DFT-r2SCAN predicts that CuInSiS4 (I-4) (at 600 K) has a cutoff frequency for 50% of the phonon heat transport in 100 nm grains of 47 cm^-1 and a cutoff frequency for 90% of the phonon heat transport in 100 nm grains of 68 cm^-1. DFT-r2SCAN predicts that zinc monosulfide (P3m1) (at 600 K) has a cutoff frequency for 50% of the phonon heat transport in 100 nm grains of 69 cm^-1 and a cutoff frequency for 90% of the phonon heat transport in 100 nm grains of 138 cm^-1. r2SCAN+rVV10 predicts that SrIn2P2 (P63/mmc) (at 300 K) has a cutoff frequency for 50% of the phonon heat transport in 100 nm grains of 70 cm^-1 and a cutoff frequency for 90% of the phonon heat transport in 100 nm grains of 130 cm^-1. r2SCAN+rVV10 gives Ni2WSe4 (I-42m) (at 600 K) a cutoff frequency for 50% of the phonon heat transport in 100 nm grains of 43 cm^-1 and a cutoff frequency for 90% of the phonon heat transport in 100 nm grains of 111 cm^-1. r2SCAN+U gives CaCrO(AsO4) (C2/c) (at 600 K) a cutoff frequency for 50% of the phonon heat transport in 100 nm grains of 91 cm^-1 and a cutoff frequency for 90% of the phonon heat transport in 100 nm grains of 466 cm^-1. DFT-r2SCAN predicts that palladium(IV) fluoride (Fdd2) (at 300 K) has a cutoff frequency for 50% of the phonon heat transport in 100 nm grains of 59 cm^-1 and a cutoff frequency for 90% of the phonon heat transport in 100 nm grains of 177 cm^-1. r2SCAN+rVV10 gives Sc2GeTe4 (C2/m) (at 300 K) a cutoff frequency for 50% of the phonon heat transport in 100 nm grains of 44 cm^-1 and a cutoff frequency for 90% of the phonon heat transport in 100 nm grains of 177 cm^-1. DFT-r2SCAN predicts that AgGa5Se4S4 (P-42m) (at 600 K) has a cutoff frequency for 50% of the phonon heat transport in 100 nm grains of 50 cm^-1 and a cutoff frequency for 90% of the phonon heat transport in 100 nm grains of 113 cm^-1. r2SCAN+rVV10 predicts that ordered BaAgSb0.5P0.5 (P-6m2) (at 600 K) (remark: These force constants put the top of the spectrum at 240 cm⁻¹, where frozen waves give 228, so the fit is doubtful) has a cutoff frequency for 50% of the phonon heat transport in 100 nm grains of 48 cm^-1 and a cutoff frequency for 90% of the phonon heat transport in 100 nm grains of 99 cm^-1. DFT-r2SCAN gives HfAuGa (F-43m) (at 300 K) a cutoff frequency for 50% of the phonon heat transport in 100 nm grains of 69 cm^-1 and a cutoff frequency for 90% of the phonon heat transport in 100 nm grains of 141 cm^-1. DFT-r2SCAN gives LaAl(PO4)2 (P-3) (at 300 K) a cutoff frequency for 50% of the phonon heat transport in 100 nm grains of 169 cm^-1 and a cutoff frequency for 90% of the phonon heat transport in 100 nm grains of 448 cm^-1. r2SCAN+U gives pyroxene NaGe2VO6 (at 300 K) a cutoff frequency for 50% of the phonon heat transport in 100 nm grains of 90 cm^-1 and a cutoff frequency for 90% of the phonon heat transport in 100 nm grains of 238 cm^-1. DFT-r2SCAN gives LiSr2(CN2)I3 (Fd-3m) (at 300 K) a cutoff frequency for 50% of the phonon heat transport in 100 nm grains of 32 cm^-1 and a cutoff frequency for 90% of the phonon heat transport in 100 nm grains of 83 cm^-1. DFT-r2SCAN predicts that Ca2MnAlSe5 (Cmc21) (at 300 K) has a cutoff frequency for 50% of the phonon heat transport in 100 nm grains of 54 cm^-1 and a cutoff frequency for 90% of the phonon heat transport in 100 nm grains of 140 cm^-1. r2SCAN+rVV10 gives ErSeI (Pmmn) (at 300 K) a cutoff frequency for 50% of the phonon heat transport in 100 nm grains of 53 cm^-1 and a cutoff frequency for 90% of the phonon heat transport in 100 nm grains of 143 cm^-1. DFT-r2SCAN gives KCuO2 (Cmcm) (at 600 K) a cutoff frequency for 50% of the phonon heat transport in 100 nm grains of 167 cm^-1 and a cutoff frequency for 90% of the phonon heat transport in 100 nm grains of 371 cm^-1. DFT-r2SCAN gives Cu2MgSiSe3S (Cm) (at 600 K) a cutoff frequency for 50% of the phonon heat transport in 100 nm grains of 40 cm^-1 and a cutoff frequency for 90% of the phonon heat transport in 100 nm grains of 100 cm^-1. DFT-r2SCAN predicts that AuRhO2 (P63/mmc) (at 300 K) has a cutoff frequency for 50% of the phonon heat transport in 100 nm grains of 156 cm^-1 and a cutoff frequency for 90% of the phonon heat transport in 100 nm grains of 264 cm^-1. r2SCAN+U gives monoclinic titanium(II) oxide (C2/m) (at 300 K) a cutoff frequency for 50% of the phonon heat transport in 100 nm grains of 138 cm^-1 and a cutoff frequency for 90% of the phonon heat transport in 100 nm grains of 266 cm^-1. DFT-r2SCAN predicts that Sr3BiO3Cl3 (Pnma) (at 300 K) has a cutoff frequency for 50% of the phonon heat transport in 100 nm grains of 37 cm^-1 and a cutoff frequency for 90% of the phonon heat transport in 100 nm grains of 164 cm^-1. DFT-r2SCAN predicts that NiPd3S4 (P42/m) (at 600 K) has a cutoff frequency for 50% of the phonon heat transport in 100 nm grains of 68 cm^-1 and a cutoff frequency for 90% of the phonon heat transport in 100 nm grains of 134 cm^-1. r2SCAN+rVV10 gives NaC6O2Br4 (P2_1/c) (at 300 K) a cutoff frequency for 50% of the phonon heat transport in 100 nm grains of 47 cm^-1 and a cutoff frequency for 90% of the phonon heat transport in 100 nm grains of 130 cm^-1. DFT-r2SCAN predicts that MnInCr4Se8 (F-43m) (at 600 K) has a cutoff frequency for 50% of the phonon heat transport in 100 nm grains of 49 cm^-1 and a cutoff frequency for 90% of the phonon heat transport in 100 nm grains of 116 cm^-1. DFT-r2SCAN predicts that BiZn2O2(PO4) (Pnma) (at 300 K) has a cutoff frequency for 50% of the phonon heat transport in 100 nm grains of 53 cm^-1 and a cutoff frequency for 90% of the phonon heat transport in 100 nm grains of 364 cm^-1.